DFT results

- HgZn₄S₄Se (space group R3m): PET-OMAD-S (machine-learned potential) shear modulus (Hill average) 24.89 GPa, Young's modulus (Hill average) 66.53 GPa, elastic constant C11 102.0 GPa, elastic constant C12 50.45 GPa, elastic constant C13 43.64 GPa, elastic constant C33 134.1 GPa
- Mo₂SiGe₃ (space group Cm): r2SCAN computed band gap 0.0 eV
- Sc₄Ga₃N₇ (space group R3̄m), on the lattice of Sc4In3N7: HSE06 computed band gap 1.4 eV
- Zr2FeZn3 (space group R-3m): PBEsol formation energy -0.2 eV per atom
- FrKI₂ (space group R3̄m), -1.5% biaxial strain in the (0001) plane: PBEsol lowest optical phonon at the zone centre (negative if imaginary) 46.09 cm⁻¹, mean electronic relative permittivity 3.020, long-wavelength refractive index (mean over directions) 1.738, birefringence (extraordinary less ordinary index) 0.023
- CsRbK2Au2Bi2 (space group Pm): PBEsol bulk modulus 14 GPa
- GaAuO₃ (space group Cmmm): PBEsol hole mass (harmonic mean over directions) 2.042 m_e, shear modulus (Hill average) 73.99 GPa, Young's modulus (Hill average) 193.7 GPa, highest zone-centre vibration of the computed cell 774.2 cm⁻¹, Poisson's ratio (Hill average) 0.309, longitudinal speed of sound in a polycrystal 5.421 km/s
- MgCd₂Zn₃Te₆ (space group Pmm2): PET-OMAD-S+D3(BJ) (machine-learned potential) volume 30 Å³ per atom